{"formula": "In3Ga2P2Sb3", "sg": "#5", "case": "-1.6% equibiaxial strain in (010)", "xc": "r2SCAN+D3(BJ)", "strain energy [meV per atom]": 4.041, "mean in-plane normal stress in the tension-positive convention [GPa]": -1.464}
{"formula": "InGaZnO4", "sg": "#160", "case": "under uniaxial strain of +1% in the [0001] direction", "xc": "DFT-PBEsol", "strain energy [meV per atom]": 0.650, "σ_uniaxial (tensile > 0) [GPa]": 1.797}
{"formula": "Mg2Cd3Se5", "sg": "I-4m2", "case": "-0.5% biaxial strain in the (001) plane", "xc": "DFT-PBEsol", "strain energy [meV per atom]": 0.182, "mean in-plane normal stress in the tension-positive convention [GPa]": -0.214}
{"formula": "MgGeO3", "sg": "#11", "case": "+2.4% equibiaxial strain in (001)", "xc": "SevenNet-0+D3(BJ) (machine-learned potential)", "strain energy [meV per atom]": 9.611, "mean in-plane normal stress in the tension-positive convention [GPa]": 5.282}
{"formula": "CaMg5As4", "sg": "#164", "case": "-4.5% equibiaxial strain in (10-10)", "xc": "DFT-r2SCAN", "strain energy [meV per atom]": 32.16, "mean in-plane normal stress in the tension-positive convention [GPa]": -5.502}
{"formula": "In4AsPSb2", "sg": "#82", "case": "under uniaxial strain of -1% in the [001] direction", "xc": "r2SCAN+D3(BJ)-ATM", "strain energy [meV per atom]": 0.445, "σ_uniaxial (tensile > 0) [GPa]": -0.460}
{"formula": "HfS3", "sg": "#11", "case": "under uniaxial strain of +4.5% in the [010] direction", "xc": "r2SCAN+D3(BJ)", "strain energy [meV per atom]": 18.61, "σ_uniaxial (tensile > 0) [GPa]": 6.348}
{"formula": "CaClI", "sg": "#12", "case": "under uniaxial strain of -3% in the [001] direction", "xc": "PBEsol+D3", "strain energy [meV per atom]": 2.808, "σ_uniaxial (tensile > 0) [GPa]": -0.943}
{"formula": "MgCd4S2Se3", "sg": "#160", "case": "under uniaxial strain of -4.5% in the [0001] direction", "xc": "r2SCAN+rVV10", "strain energy [meV per atom]": 10.35, "σ_uniaxial (tensile > 0) [GPa]": -2.654}
{"formula": "Pb3CdSe4", "sg": "C2/m", "case": "-0.75% biaxial strain in the (010) plane", "xc": "DFT-r2SCAN", "strain energy [meV per atom]": 0.865, "mean in-plane normal stress in the tension-positive convention [GPa]": -0.674}
{"formula": "Ag3NbS2TeSe", "sg": "Cm", "case": "-1% biaxial strain in the (001) plane", "xc": "DFT-PBEsol", "strain energy [meV per atom]": 1.204, "mean in-plane normal stress in the tension-positive convention [GPa]": -0.713}
{"formula": "ScGaN2", "sg": "Cm", "case": "-2% uniaxial strain along [010]", "xc": "PET-OMAD-S (machine-learned potential)", "strain energy [meV per atom]": 2.955, "σ_uniaxial (tensile > 0) [GPa]": -3.883}
{"formula": "zinc-blende CdSe", "case": "under biaxial strain of +3% in the (111) plane, other dimensions fixed", "xc": "SevenNet-0 (machine-learned potential)", "strain energy [meV per atom]": 15.78, "mean in-plane normal stress in the tension-positive convention [GPa]": 2.619}
{"formula": "Mo2ReSSe5", "sg": "#8", "case": "-2.4% equibiaxial strain in (001)", "xc": "r2SCAN+D3(BJ)", "remark": "doubtful: two programs disagree under rVV10", "strain energy [meV per atom]": 11.65}
{"formula": "β-cristobalite SiO2", "sg": "#122", "case": "+1.6% equibiaxial strain in (001)", "xc": "MACE-MPA-0 (machine-learned potential)", "strain energy [meV per atom]": 1.143, "mean in-plane normal stress in the tension-positive convention [GPa]": 0.726}
{"formula": "Cu2ZnSnS4", "sg": "#121", "case": "under uniaxial strain of +1.5% in the [100] direction", "xc": "N12", "strain energy [meV per atom]": 0.654, "σ_uniaxial (tensile > 0) [GPa]": 0.824}
{"formula": "LiScNiSi", "sg": "#216", "case": "+1.2% equibiaxial strain in (001)", "xc": "DFT-r2SCAN", "strain energy [meV per atom]": 2.606, "mean in-plane normal stress in the tension-positive convention [GPa]": 2.611}
{"formula": "Pt", "sg": "#225", "case": "under uniaxial strain of +2% in the [001] direction", "xc": "GFN1-xTB (tight binding)", "strain energy [meV per atom]": 0.688, "σ_uniaxial (tensile > 0) [GPa]": 0.718}
{"formula": "Mg3ZnO4", "sg": "#156", "case": "+0.75% equibiaxial strain in (0001)", "xc": "DFT-r2SCAN", "strain energy [meV per atom]": 0.904, "mean in-plane normal stress in the tension-positive convention [GPa]": 1.837}
{"formula": "BaSrPb4Te6", "sg": "#12", "case": "under uniaxial strain of -3.6% in the [010] direction", "xc": "DFT-r2SCAN", "strain energy [meV per atom]": 6.412, "σ_uniaxial (tensile > 0) [GPa]": -1.519}
{"formula": "CdZnSe2", "sg": "#160", "case": "+2% equibiaxial strain in (0001)", "xc": "vdW-DF2", "strain energy [meV per atom]": 5.477, "mean in-plane normal stress in the tension-positive convention [GPa]": 1.528}
{"formula": "B8 BaO", "case": "under uniaxial strain of -2.4% in the [1-100] direction", "xc": "PET-OMat-S (machine-learned potential)", "strain energy [meV per atom]": 2.637, "σ_uniaxial (tensile > 0) [GPa]": -1.621}
{"formula": "SiC", "sg": "#44", "case": "+2.25% equibiaxial strain in (010)", "xc": "GFN1-xTB (tight binding)", "strain energy [meV per atom]": 14.69, "mean in-plane normal stress in the tension-positive convention [GPa]": 8.728}
{"formula": "InGa3P4", "sg": "#156", "case": "-1.2% equibiaxial strain in (10-10)", "xc": "GFN1-xTB (tight binding)", "strain energy [meV per atom]": 3.056, "mean in-plane normal stress in the tension-positive convention [GPa]": -1.784}